DFT results

rhombohedral ordered AuAl₀.₅Ga₀.₅O₂ [R3̄m]
functional: DFT-r2SCAN
average volume per atom: 11.6 Å3/atom

tetragonal ordered MgTiIrIn₀.₅Al₀.₅ [P4̄m2], +1% biaxial strain in the (001) plane, other dimensions held
functional: DFT-r2SCAN
remark: doubtful
electron effective mass m*: 2.14 m₀

trigonal Rh₄NiCu₅ [P3m1], -1% biaxial strain in the (0001) plane
functional: DFT-PBEsol
cell length a: 2.581 angstrom
c: 21.16 angstrom
ρ: 10.72 g/cm³
average nearest-neighbor distance ⟨d_NN⟩: 2.540 angstrom
smallest first-neighbour distance of rhodium: 2.541 angstrom
d_max from Rh to its first coordination shell: 2.661 angstrom

orthorhombic Na₂PdF₃Cl [Amm2]
functional: DFT-r2SCAN
electron effective mass m*: 1.05 m₀

cubic TaW₂Co [Fm3̄m]
functional: DFT-r2SCAN
remark: not the ground state
density of states N(E) averaged over approximately E_F ± 0.2 eV: 0.543 states/eV per atom
average electron speed at the Fermi level: 2.831 10⁵ m/s
degree of spin polarisation around E_F: 34.06 %
largest atomic spin magnetic moment: 1.698 μ_B

tetragonal WCo₄Ga₃ [P4/mmm]
functional: WC
average volume per atom: 11.9 Å3/atom

cubic TaRuCoGa [F4̄3m], +1% biaxial strain in the (111) plane
functional: PBEsol+DMFT
largest paramagnetic-state d-shell local moment at long times: 0.568 μ_B
largest equal-time local magnetic moment of any d shell: 1.492 μ_B
quasiparticle mass enhancement factor m*/m_b: 1.758

rhombohedral Sc₂NiAl₃ [R3̄m]
functional: DFT-HSE06
formation enthalpy: -0.60 eV/atom

monoclinic C₁₆F₈I₂ [P2₁/c], at 6 GPa
functional: r²SCAN+D3(BJ)
d_max from C to its first coordination shell: 1.406 angstrom
volume strain ε_V: -19.64 %

La2MoWN6 [R3], on the lattice of Lu2MoWN6
functional: DFT-HSE06
calculated smallest direct gap: 1.970 eV
median of the optical transition energies: 4.619 eV

tetragonal Cs₄RbAuO₂Se [P4/mmm]
functional: AM05
single-crystal elastic constant C33: 51.76 GPa
single-crystal elastic constant C44: 6.27 GPa
Poisson's ratio (Hill): 0.317
speed of sound (longitudinal, polycrystalline): 2.656 km/s
aggregate shear-wave velocity V_S: 1.375 km/s
Θ_D (elastic): 139.1 K

orthorhombic PdFe₅B₂ [Immm], spins ferromagnetic
functional: TASK
density of states N(E) averaged over approximately E_F ± 0.4 eV: 0.526 states/eV per atom
degree of spin polarisation around E_F: -43.11 %
largest atomic spin magnetic moment: 2.778 μ_B

monoclinic ordered PbHf₀.₂₅Zr₀.₇₅S₃ [Pm]
functional: DFT-HSE06
average volume per atom: 24.7 Å3/atom

monoclinic Ca₅P₈ [C2/m], -1% biaxial strain in the (001) plane
functional: MVS
directionally averaged hole effective mass (harmonic mean): 0.630 m₀

AgCuIn2S4 [I-42m]
functional: DFT-PBEsol
G_Hill: 20.99 GPa
VRH Young's modulus: 57.24 GPa
single-crystal elastic constant C11: 87.57 GPa
single-crystal elastic constant C12: 64.57 GPa
single-crystal elastic constant C13: 60.78 GPa
single-crystal elastic constant C33: 83.92 GPa

trigonal BaMoAsO₆ [P312]
functional: DFT-HSE06
total magnetic moment per atom: 0.11 μ_B/atom